With rev-vdW-DF2, we obtain for the transition-state structure for S diffusing into the Ta(110) slab (1.6 S atoms/nm², between its most stable site on the surface and that up to 2.15 Å deep) (remark: the saddle leads to a state with a displaced host atom) a lower transverse-mode frequency of sulfur in the rigid-lattice approximation of 298 cm-1 and a ν⊥(S) (higher of two modes perpendicular to the path, fixed host) of 429 cm-1.
Calculations on a regular O atom (as a self-trapping site) near the interface of amorphous Al2O3 on amorphous InGaZn4O7 (3.0 Å into the amorphous Al2O3 from interface 1, at a site bonded to 2 Al) with HISS (remark: one site in one model; the glass itself may hold the carrier; the same calculation in HSE06 missed its lab check) yield an ε(+1/0) − E_VBM, a-InGaZn₄O₇ of 0.46 eV.